DFT results

Formula & Space group & Case & Method & Remark & Average electron effective mass [m_0] \\
\hline
chalcopyrite silver gallium sulfide & - & - & HSE06 & - & 0.19 \\
cotunnite (PbCl2) & Pnma & +2.25% shear strain between [010] and [100] & r²SCAN & doubtful: the result may have an error that comes from the set-up or the analysis & 0.85 \\